Calculated properties

Within ωB97M-V//ωB97X-D3(BJ), gaseous Pt(HCOO)F5 is found to have a ground-state spin multiplicity of 3.